Computed values

reaction Ru(CH2CHCHCH2)(PhEt)* → Ru(CH2CHCHCH)(PhEt)* + H* on Ru(0001), PhEt: ethylbenzene
functional: harmonic transition-state theory on rev-vdW-DF2
remark: this method missed its lab check on barriers
log10 of the reverse rate constant in s⁻¹ at 300 °C, per site at unit coverages: 3.1